When polar orthorhombic (Pca21) Hf0.5Zr0.5O2 with uncompensated vacancies on 3.12% of the O sites ((111) film at +2% biaxial strain, one quasi-random Hf16Zr16O62 cell, uniform polarization reversal with oxygen crossing the cation planes, through Pbcm) is calculated with PBEsol (remark: the same calculation in r2SCAN+rVV10 missed its lab check; real films switch at far lower fields), the Ec,int from the path's maximum slope, forward direction is 15.6 MV/cm and the Ec,int from the path's maximum slope, backward direction is 15.9 MV/cm.